{"formula": "cadmium telluride (CdTe)", "case": "substitutional Na on the Cd site complexed with substitutional Cl on the Te site, charge 0, atom: Te with 3 Cd at 2.79 to 2.81 Å and 1 Na at 3.04 Å, 3.0 Å from the defect", "xc": "r2SCAN", "QTAIM atomic charge of Te in the ground state [e]": -0.70, "Δq_Bader(Te) relative to the pristine bulk [e]": -0.09}